Calculations on yttrium orthoniobate (#4) with DFT-LDA yield a lattice constant a of 5.110 Å, a lattice constant b of 5.146 Å and a lattice constant c of 5.272 Å. Calculations on a cobalt dopant on a titanium site (site 3 of 3) in Ti$_3$NiO$_6$ (#146) (1 in every 12 substituted) with GGA-PBE yield a lattice constant a of 5.078 Å, a lattice constant c of 13.97 Å, a mean distance from the doped site to its 6 nearest neighbours of 2.114 Å and a change in volume per atom of -0.322 %. Calculations on a fluorine dopant on an oxygen site in β-plumbic oxide (1 in every 16 substituted) with GGA-PBE yield a lattice constant a of 5.091 Å, a lattice constant c of 3.472 Å, a mean distance from the doped site to its 3 nearest neighbours of 2.375 Å and a change in volume per atom of 1.768 %. With GGA-PBEsol, we obtain for F substituting for O in stishovite (SiO2) (P42/mnm) (6.25% F) a lattice constant a of 4.260 Å, a lattice constant c of 2.716 Å, a mean distance from the doped site to its 3 nearest neighbours of 1.969 Å and a change in volume per atom of 4.476 %. Calculations on Pd substituting for Ru (next to 4 Al, 4 Ru and 4 Ti) in Ti2Ru3Al3 (P-4m2) (1 in 12) with GGA-PBE yield a lattice constant a of 3.821 Å, a lattice constant c of 8.059 Å, a mean distance from the doped site to its 12 nearest neighbours of 2.817 Å and a change in volume per atom of 0.546 %. With PBE+D3(BJ), we obtain for NbW$_3$S$_4$Se$_4$ (#6) a lattice constant a of 5.625 Å, a lattice constant b of 3.255 Å and a lattice constant c of 12.39 Å. Calculations on a gallium dopant on a tin site in SnPtS$_3$Se (#6) (1 in every 4 substituted) with PBE+D3(BJ) yield a lattice constant a of 5.136 Å, a lattice constant b of 3.684 Å, a lattice constant c of 6.311 Å, a mean distance from the doped site to its 6 nearest neighbours of 2.506 Å and a change in volume per atom of -4.371 %. With GGA-PBEsol, we obtain for an arsenic dopant on a selenium site (site 2 of 2) in Pt$_4$TeS$_3$Se$_4$ (#156) (1 in every 12 substituted) a lattice constant a of 7.440 Å, a lattice constant c of 4.929 Å, a mean distance from the doped site to its 3 nearest neighbours of 2.525 Å and a change in volume per atom of -0.787 %.